formula	system	method	remark	result
methylated a-SiO₂ (SiOCH model) with 2.8 Si-CH₃ and 1.4 OH per nm²	reaction O-H* + Ru(dmbd)(CO)3 → O-Ru(CO)3(dmbd·H)* (Ru(dmbd)(CO)3 = tricarbonyl(2,3-dimethylbutadiene)ruthenium) at a full inhibitor layer of acetic acid (bound by AcOH + OH* → C2H3O2* + H2O; 0.7 per nm²), surface cell area 1.45 nm², p = 10 Pa	transition-state theory on optB88-vdW//r²SCAN+rVV10	not checked against measurements; an unconfirmed saddle; one patch of a glass that a learned potential made; the slab may have a lower form; with estimated vibrations	log10 of the rate constant from the adsorbed state in s⁻¹ at 250 °C -10.6
the aqueous equilibrium [Au(H2O)4]³⁺ + NH3 ⇌ [Au(NH3)(H2O)3]³⁺ + H2O	-	ωB97M-V/SMD//B3LYP-D4 with no outer waters	this method missed its lab check; the method's mean absolute error on like measurements is 8.1 log units	log₁₀ K_bind (25 °C) 22.5; standard Gibbs free energy of reaction at 25 °C -128.7 kJ mol⁻¹
gas-phase dissociative ionization e⁻ + SiMe2(NEt2) → SiMe(NEt2)⁺ + CH3 + 2 e⁻	-	CCSD(T)//ωB97X-D3(BJ)	not checked against measurements	thermochemical threshold at 0 K 9.45 eV
monoclinic HfO₂	point defect v_Hf, total magnetic moment 1 μB for q = -1 and 0 μB for q = -2, metastable configuration at q = -2	HISS	one charge is never the lowest (negative U); the host also self-traps holes; such values missed their lab check	vertical photoluminescence energy for hole capture at charge -2 1.08 eV; E_abs for hole photoemission to the valence band from q = -1 (vertical) 5.08 eV
hydrogen-passivated Si(100)-2×1 surface with a single H on every dimer atom	Al atom (in C2H6Al; bonded to 2 C, and to Si of the surface) of reacted AlHMe2 (inserted into a surface Si-Si bond), adsorbed at a surface density of 0.85 × 10¹⁴ per cm²	r²SCAN+rVV10	other products may be lower	Al–C bond length 1.96 Å; Al(adsorbate)-Si(surface) bond distance 2.48 Å; height above the topmost non-hydrogen atom of the adsorbate-free surface 2.2 Å
amorphous Ga-Zn-O with Ga:Zn = 2:1	Ga atom (neighbours O at 1.81, 1.83, 1.86 and 1.96 Å; nearest metal Zn at 2.74 Å; 4.65 Å from the defect) at an O vacancy (charge +1; the missing O was bonded to 3 Ga; nearest metals Ga at 1.8 Å, Ga at 1.9 Å, Ga at 2.7 Å, Ga at 3.4 Å and Zn at 3.4 Å)	LAK on r²SCAN geometries	a learned potential made the glass; this form is never the stable one in HSE06	atomic s spin population ρs in the PAW sphere 0.005 electrons; p component of the local spin magnetization in the PAW sphere 0.005 electrons; on-site d spin population (PAW sphere) 0.000 electrons
hydrogenated amorphous silicon carbide (SiC:H) with 42% H (modelled as Si40C44H60)	reaction Si-H + H2O → Si-OH + H2 of one molecule with one Si-H bond, at one 1.48 Å bond picked as typical, with the attacked Si bonded to H at 1.48, C at 1.85, C at 1.87 and C at 1.89 Å, and the leaving H to 1 Si	PBE0-D3(BJ) on r²SCAN+rVV10 geometries	the same calculation in r2SCAN+rVV10 missed its lab check on reaction energies; the glass is a bond-switching model	ΔE_rxn (vs. free molecule + empty glass, by-product removed to the gas phase, negative = favourable) -0.72 eV
breaking of the silicon-silicon bond in Si(OH)₃-SiH₃ (a molecular model of silicon) by HCl under aqueous conditions	microsolvated by 3 additional H2O, c(preassociated etchant) = 1 mol/L, direct path without an adduct	ωB97M-V/SMD//B3LYP-D4	this method missed its lab check	electronic complexation energy (reactant complex minus separated reactants) -46.8 kJ mol⁻¹; electronic energy of the transition state relative to the separated reactants (Si-Cl forms, Si-Si breaks and 2 H transfers) 75.6 kJ/mol; electronic energy of the post-reactive complex measured from the reactants at infinite separation -114.2 kJ mol⁻¹
gas-phase reaction LaCp3(SMe2) → LaCp3 + Me2S	-	a collision-limit estimate on PBE0-D3(BJ)	not checked against measurements	upper limit of log10 k∞ (k∞ in s⁻¹) at 200 °C 10.5; upper limit of log10 k∞ (k∞ in s⁻¹) at 300 °C 11.9; upper limit of log10 k∞ (k∞ in s⁻¹) at 400 °C 12.8
β-ZrF₄ (100) surface	reaction Zr* + 4 F* + 4 SiI4(g) → Zr vacancy + ZrI4(g) + 4 SiFI3(g) at a top Zr atom (originally bonded to 6 F), 1.54 nm² supercell	rev-vdW-DF2//r²SCAN+rVV10	r2SCAN+rVV10 missed its lab check on which materials etch	overall reaction energy, normalised to the number of atoms removed 1.88 eV
gas-phase reaction Ga(NMe2)3 + NH3 → Ga(NH2)(NMe2)2 + HNMe2	-	ωB97M-V//PBE0-D3(BJ)	not checked against measurements; the barrier from the reactants' complex may be much higher	ΔH^‡ at 298 K for one step, referenced to isolated reactants 1.6 kJ mol⁻¹; ΔG^‡ at 298 K, 1 bar for one step, referenced to isolated reactants 46 kJ mol⁻¹; ΔG^‡ at 500 K, 1 bar for one step, referenced to isolated reactants 76 kJ mol⁻¹; ΔG^‡ at 700 K, 1 bar for one step, referenced to isolated reactants 106 kJ mol⁻¹
amorphous In₂O₃	O atom (bonded to 3 In; 3.81 Å from the defect) (the higher in coupling of 2 such) at interstitial H (charge -1; as a hydroxyl; nearest metals In at 2.6 Å, In at 2.7 Å, In at 2.8 Å, In at 2.8 Å and In at 3.1 Å)	r2SCAN	such values missed their lab check; a learned potential made the glass; it may ionize in a larger cell; metals trap two of the electrons, and in HSE06 such forms are almost never as stable as charge +1; includes a lasting rearrangement of the glass	nuclear quadrupole coupling constant C_Q of ¹⁷O 4.67 MHz; EFG asymmetry parameter η 0.06